Simulation summary

Crystal; Symmetry; Case; Theory; Result; experiment
Mg-Lu-Ga compound MgLu2Ga; Fm-3m; (110) facet, film 10.0 angstroms in thickness; SCAN; work function 3.94 eV; -
molybdenum nitride MoN; I4/mmm; (110) facet, film 4.0 angstroms in thickness; GGA-PBEsol; work function 3.68 eV; MoN (phase not stated): work function 5.33 eV (capacitor top electrode material)
hexagonal ZnTiO3; -; Sc-for-Ti substitution, substituted fraction x = 1/8; GGA-PBE; "calculated widest gap near the Fermi level 3.075 eV; calculated gap between filled and empty levels 0.000 eV"; undoped ZnTiO3 (R-3): band gap 3.1 eV
Pt3Pd2; C2/m; (100) surface, 12.0 Å film; GGA-PBEsol; work function 5.26 eV; -
rubidium sulfide Rb2S; -; slab model of the (111) surface, approximately 9 Å thick, with Cs on the outermost Rb sites; PBEsol+SOC; electron affinity 0.93 eV; -
TaNb3Se16I2; I222; -; GGA-PBEsol; energy of mixing from Ta2Se8I and Nb2Se8I in the I422 structure -0.663 meV/atom; -
Co2AlSi2; P-3m1; (0001) surface, 9.3 Å film; GGA-PBE; calculated band gap 0.00 eV; -
tantalum silicide TaSi2; P3_212; neutral Si vacancy, 27-atom supercell, Si-rich conditions; PET-MAD-S 1.6 (machine-learned potential); formation energy 1.66 eV; -
Zr2Ir; I4/mcm; (101) surface, 6.4 Å film; r²SCAN; surface energy 1.89 J/m²; -
GeSi4; R-3m; B-for-Si substitution (site 3 of 4), substituted fraction x = 1/32; MACE-MPA-0 (machine-learned potential); substitution energy 0.93 eV; -
Sn2Ge6SeS7; Cm; -; PBE0@PBE; calculated band gap 2.00 eV; -
lanthanum boride LaB12; Fm-3m; (001) facet, film 3.8 angstroms in thickness; PBE+rVV10L; density of states within about 0.2 eV of the Fermi level 0.200 states/eV per atom; -